Crystal; Space group; System; lab value; Functional; Remark; Result
Mg5CdO6; C2/m; (100) surface, 13.9 Å film; -; r2SCAN meta-GGA; doubtful: it includes the strain energy of another functional's geometry; surface energy 2.5 J/m2
CuAuO; #67; Hg incorporated on the Au sublattice (Hg_{Au}), 1 out of 8; -; DFT-LDA; -; substitution energy -0.3 eV
Nb₂Hf; #164; -; -; GGA-PBEsol; -; density of states within about 0.4 eV of the Fermi level 1.452 states/eV per atom
K2NaAlAsP; Ima2; -; -; PET-OMat-S (machine-learned potential); -; "transverse speed of sound in a polycrystal 2.510 km/s; elastic Debye temperature 275.7 K"
Ga₃P₂As(1 0 0) surface; #119; t_film = 3.9 Å; -; SCAN; -; electron affinity 3.5 eV
VTiGe₂Si₂(1 1 0) surface; #22; t_film = 6.2 Å; -; r2SCAN meta-GGA; -; theoretical band gap 0.0 eV
brookite TiO₂(0 1 0) surface; -; t_film = 4.6 Å; TiO2 (phase not stated): electron affinity = 4 eV; DFT-LDA; -; electron affinity 5.2 eV
1T-CrTe₂; -; freestanding sheet, 2-layer-thick film; -; DFT-LDA; -; "density of states within about 0.2 eV of the Fermi level 0.651 states/eV per atom; spin polarisation near the Fermi level 49.34 %; largest spin moment on one atom 3.169 μB"